Computed values

The etch step (*O)3Si(OH) + H2O(g) + H2O(g) → (*O)2Si(OH)2 + *OH + H2O(g) (H2O breaking the Si-O back bond, with a second H2O as the proton's relay) on α-cristobalite SiO2(101) at 4.9 NH2/nm² (1.63 nm² slab model) was studied in transition-state theory on rev-vdW-DF2//r²SCAN+rVV10 (remark: r2SCAN+rVV10 missed its lab check on barriers; a lower path may exist; the surface is metastable, as it has a lower form), where its log10(k/s⁻¹) for barrier crossing from the adsorbed state at 25 °C equals -13.4, its log10(k/s⁻¹) for barrier crossing from the adsorbed state at 250 °C equals -2.8 and its log10(k/s⁻¹) for barrier crossing from the adsorbed state at 600 °C equals 2.9.